{"compound": "single Ta adatom at a close-packed step on the Ir(100) surface", "method": "r2SCAN+rVV10", "shortest distance to an Ir atom at the bottom of the step [Å]": 2.50, "q_Bader at the step foot [e]": 1.44, "Hirshfeld spin moment, absolute value, at the step's foot [μB]": 0.00}
{"compound": "the reaction HfCp2Cl2* → HfCp2Cl* + Cl* on Hf/N-terminated HfN(100)", "method": "rev-vdW-DF2", "remark": "the saddle has no imaginary mode on a rigid slab", "TS Hf···Cl distance (bond cleavage) [Å]": 4.89, "net atomic Bader charges summed over the adsorbate in the transition state [e]": -1.44, "ΔE_ZPE‡ for the forward reaction [eV]": -0.07}
{"compound": "the second transition state in the aqueous cleavage of the Y-O bond of YF2(H2O)-OY(OH)2(H2O) (a cluster model of Y2O3) by H2O2 (keeping its O-O bond)", "system": "3 further explicit waters, etchant at 1 mol/L, a path on which the metal first binds the new group; at this point: H transfer", "method": "B3LYP-D4/C-PCM", "Y–O(leaving group) distance [Å]": 2.299, "imaginary-mode frequency ν_i (magnitude) [cm^-1]": 577}
{"compound": "substitutional Si on the Hf site near the interface of orthorhombic Hf0.5Zr0.5O2(100) on amorphous SiO2", "system": "o-Hf0.5Zr0.5O2, d = 4.5 Å from interface 1, 7 O neighbours", "method": "HSE06", "remark": "one site in one model; shallow levels aren't counted", "lowest-energy charge state with the Fermi level at the valence-band maximum of orthorhombic Hf0.5Zr0.5O2 [e]": 0.00, "stable charge q for E_F at the CBM of orthorhombic Hf0.5Zr0.5O2 [e]": -2}
{"compound": "the reaction CH3CH2I* → C2H5* + I* on Ru(0001) precovered with 1.3 hfac per nm²", "system": "1.59 nm² cell, hfac: hexafluoroacetylacetonate", "method": "r2SCAN+rVV10//rev-vdW-DF2", "remark": "the same calculation in rev-vdW-DF2 missed its lab check on clean surfaces' barriers; the clean surface's cell may differ in width; further bonds break past the saddle", "E_TS(covered) − E_TS(clean), both relative to the gas phase [eV]": -0.10}
{"compound": "interstitial H in amorphous In-W-Zn oxide (In:W:Zn = 3:1:2)", "system": "mean over samples", "method": "HISS", "remark": "a learned potential made the glass; the activation energy is too high, to judge by measurements on In-Ga-Zn oxides", "long-range migration barrier from the lowest-energy site, charge state +1 [eV]": 1.34}
{"compound": "one Fe atom on free-standing graphene with a six-atom hole (one ring) whose 6 rim atoms each carry one H", "system": "at the transition state for passing through", "method": "r2SCAN+rVV10", "remark": "the spin state depends on the k-mesh; the top is a crossing of two electronic states", "m_Hirshfeld(Fe) [μB]": 2.44, "net magnetic moment (spin) [μB]": 2}
{"compound": "Ti-site Ni at the (131) twin boundary in the C54 phase of TiSi2", "system": "in place of one titanium atom 1.0 Å off the boundary plane, one impurity atom per 0.73 nm², indexed with a < b < c", "method": "r2SCAN", "remark": "not checked against measurements", "impurity segregation energy with respect to a substitutional lattice site in bulk TiSi2 (negative if bound) [eV]": -0.74}
{"compound": "the reaction SiF3N(CH3)2* → N(CH3)2* + SiF3* on Si-terminated HfSi(210) (axes b < c < a)", "method": "optB88-vdW//rev-vdW-DF2", "remark": "not checked against measurements", "surface reaction energy ΔE, each adsorbate in its own cell [eV]": -0.29}
{"compound": "O interstitial in amorphous Ga-Zn-O (Ga:Zn = 1:2)", "system": "average over sites", "method": "DD-PBE0", "remark": "a learned potential made the glass; not checked against measurements; it may sooner change its charge at some sites; a lower hop is often missed", "lowest single-hop barrier (charge -2, the spare oxide ion moves on) [eV]": 0.87}
{"compound": "electrode reaction [WO2F4]²⁻ + H⁺ + e⁻ = [WOF4(OH)]²⁻ (aq)", "method": "ωB97M-V/SMD//B3LYP-D4 with 12 explicit outer waters", "remark": "the method's mean absolute error on like measurements is 0.19 V", "standard half-cell reduction potential versus SHE [V]": -0.28}
{"compound": "amorphous phase of SrTiO3", "system": "reaction Ti-O + NH3 → Ti-NH2 + H-O of one molecule with one Ti-O bond, at one 1.92 Å bond picked as typical, with the attacked Ti bonded to 5 O, and the leaving O to 3 Ti and 2 Sr at angles of 84°, 92°, 102° and 114° to the bond", "method": "PBE0-D3(BJ) on r2SCAN+rVV10 geometries", "remark": "the same calculation in r2SCAN+rVV10 missed its lab check on reaction energies; a learned potential made the glass; other bonds change too; the search is unsure in glasses with a metal; the attacked bond doesn't fully break", "Δ_rE relative to the infinitely separated molecule and glass, negative if exoergic [eV]": 0.96}
{"compound": "amorphous 4:1:1 indium-gallium-zinc oxide", "system": "In atom (with a share of the trapped electrons; neighbours O at 2.15, 2.20, 2.25 and 2.29 Å; nearest metal In at 2.90 Å; 2.04 Å from the defect) at an O vacancy holding one H (charge -1; as H on metal; the missing O was bonded to 4 In; nearest metals In at 1.6 Å, In at 2.0 Å, In at 2.3 Å, In at 2.7 Å and In at 3.8 Å)", "method": "r2SCAN", "remark": "such values missed their lab check, which had only other elements; a learned potential made the glass; it may ionize in a larger cell; metals trap two of the electrons, and in HSE06 such forms are almost never as stable as charge +1; the sign means little, as η is near 1", "¹¹⁵In quadrupolar coupling constant C_Q [MHz]": 300, "EFG tensor asymmetry": 0.91}
{"compound": "4H-carborundum", "system": "Tc(Si) defect, 4H polytype, charge 0, spin 1/2, on the quasi-cubic site of Si, about C1 symmetry, nucleus: Si with 4 C at 1.88 to 1.90 Å, 3.04 Å from the atom with the most spin", "method": "HSE06", "remark": "the isotropic part lacks core polarization", "²⁹Si Fermi contact term [MHz]": -19.6, "anisotropic HF interaction constant b for ²⁹Si (defined by A∥ = a + 2b) [MHz]": -1.75}
{"compound": "(101)-oriented alpha-cristobalite SiO2 with a silanol number of 4.9 OH/nm2 (all single silanols)", "system": "reaction O-SiH3* + OH → O-SiH2* + H2O (hydrogen abstraction by a radical; following O-H* + SiH3(NiPr2) → O-SiH3* + HNiPr2; the grafted Si is bonded to one O of the surface), periodic cell with a 1.63 nm² cross section", "method": "HSE06-D3(BJ)//r2SCAN+rVV10 with a CCSD(T) cluster correction", "remark": "not checked against measurements; no saddle was found", "overall energy barrier including desorption (largest rise from any state to a subsequent one) [eV]": 0.58}
{"compound": "the gas-phase dissociative ionization e⁻ + Zr(NHtBu)(OMe)3 → Zr(OMe)3 + NHtBu⁺ (rearranged) + 2 e⁻", "method": "r2SCAN-D4//ωB97X-D3(BJ)", "remark": "not checked against measurements", "thermochemical threshold at 0 K [eV]": 8.81}